First-principles data

We ran transition-state theory on r2SCAN+rVV10 on the reaction O-H* + SiH2Me2 → O-SiHMe2* + H2 (first ligand exchange) on ($\bar{1}$11) surface of monoclinic HfO$_{2}$, hydroxylated with 2.3 terminal and 2.3 bridging OH per nm² (periodic cell with a 1.31 nm² cross section) (remark: this method missed its lab check on barriers; a higher saddle may lie on the way; other bonds change too) and found that its log10 of the rate constant of crossing the barrier in s⁻¹ (from the adsorbed state, 300 °C) is 6.7 and its log10 of the rate constant of crossing the barrier in s⁻¹ (from the adsorbed state, 400 °C) is 7.6. When the reaction Si-CH3 + HBr → Si-Br + CH4 of one molecule with one Si-CH3 bond in OSG (SiCOH) with one methyl group per three Si atoms (modeled as Si$_{30}$C$_{10}$O$_{55}$H$_{30}$) (site selected as typical, Si–C distance 1.83 Å, first shell of 3 O and 1 C for the attacked Si, 3 H and 1 Si for the leaving C, Si–C–neighbor angles 110°, 111°, 111°) is calculated with PBE0-D3(BJ) on r2SCAN+rVV10 geometries (remark: the glass is a bond-switching model), the computed gap of the cell at Γ (before the molecule comes) is 8.00 eV, the computed gap of the cell at Γ (with the molecule beside it, before it reacts) is 7.25 eV, the computed gap of the cell at Γ (at the transition state) is 5.78 eV and the computed gap of the cell at Γ (in the product) is 7.69 eV. We ran r2SCAN+rVV10 on a surface O atom (bonded to H and Al, and to In of the adsorbate; 0.5 Å below the adsorbate-free surface's top heavy atom) beside the adsorbed product of the step O-H* + InMe3 → O-InMe2* + CH4 on amorphous Al2O3 with 7.2 OH per nm² (coverage 0.90 per nm²) (remark: one small patch, and a learned potential made the glass; the surface is metastable, as it has a lower form; the product may have lower forms) and found that its bond length O-H is 0.96 Å, its bond length O-Al is 1.90 Å and its bond length O-In (to the adsorbate) is 2.18 Å. When a Ge atom (bonded to 4 O at 1.65 to 1.81 Å; 1.7 Å from the defect's centre; 4.2 Å into the amorphous GeO2 from the interface) at an O dangling bond (backed by one Ge) (charge -1; 5.1 Å into the amorphous GeO2 from the interface) in a stack of GeO$_{2}$/Ge(001) interface is calculated with HSE06 ΔSCF (remark: atoms' shifts narrowly missed their lab check; one small model of the interface; includes this model's interface dipole), the core-level Ge 2p binding-energy shift (relative to the mean line inside the Ge without the defect) is 0.24 eV. When a shorted capacitor of wurtzite Al0.67Sc0.33N (0001) on Pt(111) and under Au(111) (8 cation planes thick, ordered alloy with zigzag chains of the rarer cation, fcc Pt and fcc Au strained to fit the film, abrupt single-domain model, polarized toward the top interface, at the interface that the polarization points toward) is calculated with r2SCAN+rVV10 (remark: not checked against measurements), the areal density of contacts from the film's Al to the electrode's Au is 7.2 per nm², the shortest length of contacts from the film's Al to the electrode's Au is 2.59 Å, the mean length of contacts from the film's Al to the electrode's Au is 2.63 Å, the areal density of contacts from the film's Sc to the electrode's Au is 10.9 per nm², the shortest length of contacts from the film's Sc to the electrode's Au is 2.88 Å and the mean length of contacts from the film's Sc to the electrode's Au is 3.02 Å. We ran r2SCAN on r2SCAN+rVV10 geometries on an m-ZrO$_{2}$ (001) slab in vacuum (P21/c, 6 cation layers) (2×1 cell, bare, 1 Al on Zr sites and 1 F on O sites per 54 Å² cell, dopants in the middle layers) (remark: not checked against measurements) and found that its solution energy (taking up corundum and HF and giving off monoclinic ZrO2 and H2O) is 0.185 eV per Al and its magnitude of the change on doping in the vacuum-level step is 0.11 eV. When a neutral O atom on As's site in clean (2×2)-reconstructed GaAs(111)A surface (1.66 nm² slab cell) is calculated with r2SCAN+rVV10, the Bader charge of the O atom (in the sixth atomic layer) is -1.30 e. When the beryllium interstitial ($\mathrm{Be_{i}}$) in diamond cubic elemental silicon (charge +1, spin 1/2, about D3d symmetry, nucleus: Si with 4 Si at 2.35 to 2.37 Å, 4.47 Å from the atom with the most spin, mean of 6 alike) is calculated with HSE06 (remark: the isotropic part lacks core polarization), the principal ²⁹Si hyperfine value (smallest in size) is -19.2 MHz, the principal ²⁹Si hyperfine value (middle in size) is -19.9 MHz and the principal ²⁹Si hyperfine value (largest in size) is -20.7 MHz.